{"formula": "CdZn5SeTe5", "sg": "Cm", "case": "neutral tellurium vacancy defect (site 2 of 5), supercell size: 36 atoms, reference: pure elements", "xc": "WC", "remark": "doubtful: it includes the strain energy of another functional's geometry", "E_form [eV]": 2.85}
{"formula": "Zr2In9", "sg": "P-3", "case": "neutral indium vacancy defect (10-fold site), 33-atom simulation cell, In-rich chemical potentials", "xc": "HSE06 hybrid DFT", "remark": "doubtful: it includes the strain energy of another functional's geometry", "E_form [eV]": 0.23}
{"formula": "Sc2GeN", "sg": "R-3m", "case": "neutral germanium vacancy defect, supercell size: 28 atoms, reference: pure elements", "xc": "DFT-LDA", "remark": "doubtful: it includes the strain energy of another functional's geometry", "E_form [eV]": 2.17}
{"formula": "KFeCr2O8", "sg": "C2/m", "case": "neutral chromium vacancy defect, supercell size: 36 atoms, reference: pure elements", "xc": "HSE06 hybrid DFT", "remark": "not the ground state; doubtful: the cell isn't fully relaxed", "E_form [eV]": 9.04}
{"formula": "InAl2As3", "sg": "P3m1", "case": "neutral As vacancy (site 3 of 6), 36-atom cell, from the pure elements", "xc": "DFT-LDA", "remark": "doubtful: it includes the strain energy of another functional's geometry", "E_form [eV]": 4.08}
{"formula": "KIrS2", "sg": "R-3m", "case": "neutral interstitial sulfur, supercell size: 28 atoms, reference: pure elements", "xc": "r2SCAN meta-GGA", "E_form [eV]": 1.91}
{"formula": "YIn3Te4", "sg": "R-3m", "case": "neutral indium vacancy defect (site 2 of 2), supercell size: 32 atoms, reference: pure elements", "xc": "DFT-LDA", "remark": "doubtful: it includes the strain energy of another functional's geometry", "E_form [eV]": 0.38}
{"formula": "Y8Ge5Sn", "sg": "I-4", "case": "neutral Sn-on-Ge antisite (site 1 of 2), 28-atom cell, from the pure elements", "xc": "PET-OMat-S (machine-learned potential)", "E_form [eV]": 0.42}
{"formula": "MgNbZn2", "sg": "P4/mmm", "case": "neutral zinc vacancy defect, supercell size: 32 atoms, reference: pure elements", "xc": "PET-MAD-S 1.6 (machine-learned potential)", "E_form [eV]": 1.45}
{"formula": "ordered InAs0.25Sb0.75", "sg": "P-1", "case": "neutral antimony-on-arsenic antisite, supercell size: 32 atoms, reference: pure elements", "xc": "DFT (PBEsol)", "E_form [eV]": 0.15}
{"formula": "KRhTe2", "sg": "R-3m", "case": "neutral Te-on-Rh antisite, 28-atom cell, from the pure elements", "xc": "WC", "remark": "doubtful: it includes the strain energy of another functional's geometry", "E_form [eV]": 1.73}
{"formula": "Pd4PtNiGe3", "sg": "P1", "case": "neutral platinum-on-germanium antisite (site 3 of 3), supercell size: 27 atoms, reference: pure elements", "xc": "SevenNet-0 (machine-learned potential)", "E_form [eV]": 1.72}
{"formula": "SnGe4SSe4", "sg": "Cm", "case": "neutral Se interstitial, 30-atom cell, from the pure elements", "xc": "DFT (PBEsol)", "E_form [eV]": 1.67}
{"formula": "LaScGe2O7", "sg": "C2", "case": "neutral interstitial oxygen, supercell size: 33 atoms, reference: pure elements", "xc": "WC", "remark": "doubtful: it includes the strain energy of another functional's geometry", "E_form [eV]": 1.27}
{"formula": "YPt3Ni2", "sg": "P6/mmm", "case": "neutral hydrogen interstitial, supercell size: 36 atoms, reference: pure elements", "xc": "DFT (PBEsol)", "E_form [eV]": 0.37}
{"formula": "TaNbRu4Co2", "sg": "P4/mmm", "case": "neutral Nb-on-Ta antisite, 32-atom cell, from the pure elements", "xc": "r2SCAN meta-GGA", "E_form [eV]": 0.22}